MoSe2S2 in R-3, #148 | r²SCAN | volume: 24.3 Å³ per atom
TeO2 in Fdd2 | an optimally tuned hybrid with spin-orbit coupling | theoretical band gap: 4.87 eV [measured: TeO2 (α, P41212): optical gap = 3.75 eV]
γ-Na2BeF4 in Pnma, #62, gap: G0W0 | the Bethe-Salpeter equation (on r²SCAN's bands) | binding energy of the lowest singlet exciton by the Bethe-Salpeter equation: 2.113 eV | height of the first bright exciton above the lowest singlet: 275 meV | separation of the lowest singlet from the first that isn't dark: 177 meV | total oscillator strength of the first bright exciton: 0.93 per nm³ | best-polarised oscillator strength of the first bright exciton: 2.8 per nm³ | height of the lowest singlet exciton above the lowest triplet: 147.6 meV
Ag2ZnP2O7 in P42/mnm | r²SCAN | energy of formation: -1.75 eV per atom
Sc6CoTe2 in P-62m, #189 | r²SCAN+rVV10 | highest plasma frequency of any direction: 3.06 eV | difference between the highest and the lowest plasma frequency: 1.50 eV
Cs2PdSe2 in Ibam, #72 | r²SCAN+rVV10 | net moment: 0.00 μB per atom
ThCl2 in P-3m1 | r²SCAN+rVV10 | least plasma energy over polarisations: 0.33 eV | share of sunlight that a flat surface absorbs: 50 % | plasmonic quality −ε1/ε2 at 633 nm: 1.11 | reflectance at 633 nm: 61 %
NaPdH3 in Pm-3m, #221 | linear response in PBEsol | electron-phonon coupling λ: 0.31
Ta6NbAl in I2_12_12_1, #24, temperature: 300 | self-consistent phonons (a learned potential corrected by PBEsol, on DFT's structure as the potential relaxed it when warm) | lowest static frequency in the superlattice at 300 K by SCPH in a potential corrected to PBEsol: 32 cm⁻¹ | static frequency of the softest mode that doubles the cell at 300 K by SCPH in a potential corrected to PBEsol: 56 cm⁻¹ | static frequency of the lowest optical mode at Γ at 300 K by SCPH in a potential corrected to PBEsol: 84 cm⁻¹ | anharmonicity σ at 300 K by SCPH in a potential corrected to PBEsol: 0.13 | volume at 300 K by SCPH in a potential corrected to PBEsol: 17.59 Å³ per atom | vibrational free energy at 300 K by SCPH in a potential corrected to PBEsol: -30.6 meV per atom
MgCo2B2 in I4/mmm | phonons alone in r²SCAN, at 300 K | mean free path of electrons at 300 K in r2SCAN: 21.7 nm
LaRh3Si2 in P6/mmm, #191 | r²SCAN | density: 8.40 g/cm³ | energy above competing phases: 44 meV/atom | cohesive energy: 6.01 eV/atom | states at Fermi level: 0.23 per eV per atom
B33 HfNi | r²SCAN | energy above competing phases: -76 meV/atom | states at Fermi level: 0.56 per eV per atom
K3AlF6 in Fm-3m, #225 | r²SCAN | volume: 15.6 Å³ per atom
LiAl3 in I4/mmm, #139 | r²SCAN | density: 2.27 g/cm³ | energy above competing phases: 32 meV/atom | cohesive energy: 3.15 eV/atom | states at Fermi level: 0.31 per eV per atom
W2MoSe6 in P-62m | r²SCAN+D4 | energy of formation: -0.64 eV per atom
Ca7TlIn2N2 in Cmmm, #65 | r²SCAN+rVV10, from the Fermi surface | mean plasma frequency: 3.23 eV
YPd2Cd in Fm-3m, #225 | GGA-PBEsol | volume: 18.5 Å³ per atom
Zr3Sn in Pm-3m | r²SCAN | density: 7.31 g/cm³ | energy above competing phases: 30 meV/atom | cohesive energy: 5.48 eV/atom | states at Fermi level: 0.98 per eV per atom
NaLiV2O6 in C2/c, #15 | r²SCAN | share of the lattice thermal conductivity that is tunnelling between modes at 300 K by the Boltzmann equation in r2SCAN: 17 % | ratio of the best direction's lattice thermal conductivity to the worst's at 300 K by the Boltzmann equation in r2SCAN: 2.19 | lattice thermal conductivity in its worst direction at 300 K by the Boltzmann equation in r2SCAN: 1.74 W/(m K) | mean width of the phonons, as a share of their frequency, at 300 K by the Boltzmann equation in r2SCAN: 3.5 % | lattice thermal conductivity in its best direction at 300 K by the Boltzmann equation in r2SCAN: 3.81 W/(m K) | free path beyond which half of the heat is carried at 300 K by the Boltzmann equation in r2SCAN: 6.4 nm
NaVO3 in R3c | r²SCAN+rVV10 | net moment: 0.00 μB per atom
β-PtO2 in Pnnm, #58 | HSE | volume: 10.6 Å³ per atom
RbCd3V3O11 in P2_1/c, #14 | r²SCAN | mean electron mass: 13.13 electron masses
Ca5Au4Te3 in P-3m1, #164 | r²SCAN+rVV10 | density: 6.86 g/cm³ | energy above competing phases: 49 meV/atom | cohesive energy: 4.10 eV/atom | states at Fermi level: 0.17 per eV per atom
PdTeIBr in P-1, #2 | r²SCAN+rVV10 | volume: 29.0 Å³ per atom